Computed values

At the r2SCAN+rVV10 level, a Cl atom (in ClH2Si; bonded to Si, and to Al of the surface) of reacted SiH2Cl2 (split into ClH2Si (on Al) and Cl (on Al)) on pristine Al(111) (coverage = 0.91/nm2) (remark: other products may be lower) shows an interatomic distance between bonded Cl and Si atoms of 2.23 Å, a Cl–Al bond length to the surface of 2.53 Å and a height h above the top non-H atom of the adsorbate-free slab of 2.7 Å.
At the RPBE//rev-vdW-DF2 level, TaI(ads) on nitrogen-terminated ε-TaN(10-11) (remark: the same calculation in rev-vdW-DF2 missed its lab check) shows a ΔEf (vs. Ta(s), HI(g), H₂(g)) of -1.03 eV.
According to HSE06 on r2SCAN geometries, an O atom (bonded to 1 In and 3 Zn; 2.67 Å from the defect) at an O vacancy holding one H (charge -1; as H on metal; the missing O was bonded to 3 In; nearest metals In at 1.4 Å, In at 2.1 Å, In at 2.3 Å, Zn at 2.9 Å and Zn at 3.3 Å) in amorphous In-Ga-Zn oxide (In:Ga:Zn = 4:2:3) (remark: such values missed their lab check; a learned potential made the glass; it may ionize in a larger cell; metals trap two of the electrons, and in HSE06 such forms are almost never as stable as charge +1) has a ¹⁷O QCC (C_Q) of -1.11 MHz.
According to ωB97M-V//ωB97X-D3(BJ), gaseous Co(EtCp) (name: (ethylcyclopentadienyl)cobalt) has a spin multiplicity of the ground state of 3.